{"compound": "BeZn3Te4", "space_group": "P-43m, No. 215", "method": "PET-OMAD-S+D3(BJ) (machine-learned potential)", "mean lattice thermal conductivity at 300 K [W/(m K)]": 17.30, "mean lattice thermal conductivity at 300 K with a single isotope of each element [W/(m K)]": 18.13}